{"formula": "In4Se3S", "sg": "Pmm2", "case": "Sn substituting for In (site 4 of 4), 1-in-16 replacement", "xc": "SOGGA", "remark": "doubtful: the moment doesn't fit the electron count, so bands are partly filled on this k-mesh", "net spin moment of the cell [μB]": 0.556, "largest spin moment on one atom [μB]": 0.090}
{"formula": "NpSeO5", "case": "Sc substituting for Np in a sheet, 1-in-4 replacement", "xc": "SOGGA", "net spin moment of the cell [μB]": 0.000, "largest spin moment on one atom [μB]": 0.000}
{"formula": "IrSc6O12", "sg": "R-3", "case": "neutral Sc vacancy defect, 38-site supercell", "xc": "r²SCAN", "net spin moment of the cell [μB]": 3, "largest spin moment on one atom [μB]": 0.821}
{"formula": "V2CaO5", "sg": "P2_1/m", "case": "Sc substituting for Ca, 1-in-4 replacement", "xc": "SCAN+rVV10", "remark": "doubtful", "net spin moment of the cell [μB]": 0.013, "largest spin moment on one atom [μB]": 1.215}
{"formula": "cubic BAs", "case": "Mn substituting for B, 1-in-27 replacement", "xc": "PBEsol+SOC", "net spin moment of the cell [μB]": 3.998, "largest spin moment on one atom [μB]": 3.300, "largest orbital moment on one atom, in size [μB]": 0.024}
{"formula": "TiCoInSe3", "sg": "P2_1/m", "case": "neutral In vacancy defect, 36-site supercell", "xc": "HISS", "net spin moment of the cell [μB]": 11.46, "largest spin moment on one atom [μB]": 1.931}
{"formula": "HfVCo4", "sg": "F-43m", "case": "Sc substituting for Hf, 1 in 4", "xc": "GGA-PBEsol", "remark": "doubtful", "net spin moment of the cell [μB]": 5.013}
{"formula": "RuGaF6", "sg": "R-3", "case": "neutral F vacancy, 32-atom cell", "xc": "r2SCAN+rVV10", "net spin moment of the cell [μB]": 5, "largest spin moment on one atom [μB]": 1.462}
{"formula": "petedunnite (CaZnSi2O6)", "sg": "C2/c", "case": "Sb substituting for Si, 1 in 8", "xc": "r²SCAN", "net spin moment of the cell [μB]": 1, "largest spin moment on one atom [μB]": 0.199}
{"formula": "high-pressure clinoenstatite (MgSiO3)", "sg": "C2/c", "case": "Sb substituting for Si, 12.5% Sb", "xc": "TASK", "net spin moment of the cell [μB]": 0.996, "largest spin moment on one atom [μB]": 0.256}
{"formula": "AlBiO4", "sg": "Cmmm", "case": "neutral Al-on-Bi antisite, 24-atom cell", "xc": "BLYP", "net spin moment of the cell [μB]": 0.000, "largest spin moment on one atom [μB]": 0.000}
{"formula": "NiRh7", "sg": "Fm-3m", "case": "neutral Rh vacancy defect (next to 2 Ni and 10 Rh), 32-site supercell", "xc": "HSE06", "remark": "doubtful", "net spin moment of the cell [μB]": 9.048}
{"formula": "CuCo7", "sg": "Fm-3m", "case": "neutral Co vacancy defect (next to 12 Co), 32-site supercell", "xc": "r²SCAN", "remark": "doubtful", "net spin moment of the cell [μB]": 50.7}
{"formula": "chalcopyrite ZnSiAs2", "sg": "I-42d", "case": "Ir substituting for Si, 1 in 8", "xc": "r2SCAN+D3(BJ)-ATM", "remark": "doubtful", "net spin moment of the cell [μB]": 0.999, "largest spin moment on one atom [μB]": 0.308}
{"formula": "MgAl2O4", "sg": "Cmcm", "case": "Mn substituting for Mg, 1 in 6", "xc": "r2SCAN+rVV10", "net spin moment of the cell [μB]": 5, "largest spin moment on one atom [μB]": 4.302}
{"formula": "TiMo3Se4Te4", "sg": "P3m1", "case": "neutral Mo vacancy (site 2 of 3), 36-atom cell", "xc": "LDA", "remark": "doubtful", "net spin moment of the cell [μB]": 0.000}
{"formula": "zincblende MgSe", "sg": "F-43m", "case": "Cr substituting for Mg, Cr doping level: 6.25%", "xc": "GGA-PBEsol", "net spin moment of the cell [μB]": 4.001, "largest spin moment on one atom [μB]": 3.497}
{"formula": "BaBS3", "sg": "P1", "case": "neutral B vacancy defect (site 2 of 2), 30-site supercell", "xc": "GGA-PBEsol", "remark": "doubtful: the moment doesn't fit the electron count, so bands are partly filled on this k-mesh", "net spin moment of the cell [μB]": 0.656, "largest spin moment on one atom [μB]": 0.402}
{"formula": "TaLi3O4", "sg": "I-43m", "case": "neutral Li vacancy defect, 32-site supercell", "xc": "GGA-PBEsol", "net spin moment of the cell [μB]": 0.989, "largest spin moment on one atom [μB]": 0.107}
{"formula": "InSiTe3", "sg": "P-31m", "case": "Er substituting for In, 1-in-6 replacement", "xc": "rVV10", "remark": "doubtful: the run may have ended in a false, metastable or unconverged electronic or spin state", "net spin moment of the cell [μB]": 2.927, "largest spin moment on one atom [μB]": 2.676}
{"formula": "Cr2Ti3C2N3", "sg": "R-3m", "case": "neutral N vacancy defect (next to 6 Ti), 40-site supercell", "xc": "HSE06", "net spin moment of the cell [μB]": 19, "largest spin moment on one atom [μB]": 2.501}
{"formula": "B-Nb2O5", "case": "Y substituting for Nb, 1-in-8 replacement", "xc": "SCAN", "net spin moment of the cell [μB]": 2, "largest spin moment on one atom [μB]": 0.612}
{"formula": "Ca4Al5NiO13", "sg": "P-42c", "case": "middle pair", "xc": "r²SCAN", "net spin moment of the cell [μB]": 6, "largest spin moment on one atom [μB]": 1.974}
{"formula": "Ga2MnTa", "sg": "P4/mmm", "case": "neutral He interstitial, 32-site supercell", "xc": "GGA-PBEsol", "remark": "doubtful", "net spin moment of the cell [μB]": 20.77}